| Crystal | Symmetry | System | Method | Result |
|---|---|---|---|---|
| Ca3MgTe4 | P4/mmm | (001) surface, ending in CaTe over CaTe and CaTe, from the bulk band edges | HSE | electron affinity 2.7 eV |
| (0 0 1) CsCuS4 surface | P212121, #19 | terminated by Cs over S, from the bulk band edges | HSE | ionization potential 4.4 eV |